Computed values

Within RPBE//r²SCAN+rVV10, the reaction In(CH3)3(g) → In(CH3)2* + CH3* (dissociative adsorption; In(CH3)2 goes to the P atom and CH3 to the In atom) at two top atoms that face each other across a trough (bare In and bare P) on pristine InP(110) (1.47 nm² cell) (remark: r2SCAN+rVV10 missed its lab check on barriers; a barrierless path may exist; a higher saddle may lie on the way; a lower path may exist; the saddle covers only a later part of the step; the saddle covers only part of the step; the saddle may be that of another motion) is found to have a reverse activation barrier E$_{a}$,r of 0.07 eV. The etch step (*Si)SiI3 + I2(g) → *SiI + SiI4(g) (I2 breaking the last Si-Si back bond; once the site has reacted with 2 HI) on Si(111) with a monolayer of H (one on each outermost Si atom) (1.15 nm² cell) was studied in rev-vdW-DF2//r²SCAN+rVV10 (remark: r2SCAN+rVV10 missed its lab check on barriers; a higher saddle may lie on the way; a lower path may exist; may include the relief of strain in an etched pit; other bonds change too; the etchant has already bound at the start; the saddle covers only part of the step; the saddle may be that of another motion), where its ΔE‡_rev (from an intermediate) equals 2.37 eV. a C dangling bond (backed by three Si) near the interface of SiO2 on the polar faces of 4H-SiC (0.8 Å into the 4H-SiC from interface 2, the C face, (000-1), of 4H-SiC against SiO2, total charge 0, reaction: C-H → bare C + H on a nearby anion) was studied in r²SCAN (remark: one path at one site in one model; the products have a lower arrangement; the same calculation in HSE06 missed its lab check), where its backward barrier equals 0.17 eV and its reaction energy, ΔE equals 2.46 eV. Within RPBE, an In dangling bond (back-bonded to two As and one O) near the Al$_{2}$O$_{3}$/In-terminated InAs(001) interface (0.7 Å into the InAs from interface 2, the lower cation-terminated (001) face of InAs against Al2O3, total charge 0, reaction: In• + H2O → In-OH + H) (remark: one path at one site in one model; the released atom ends up bonded, not free; the products have a lower arrangement; not checked against measurements) is found to have a backward barrier of 0.06 eV.